Calculated properties

| crystal | space group | theory | lowest optical phonon at the zone centre (negative if imaginary) [cm⁻¹] |
|---|---|---|---|
| SnGeSb<sub>4</sub>Se<sub>8</sub> | Cm, monoclinic | PET-OMat-S (machine-learned potential) | -100.5 |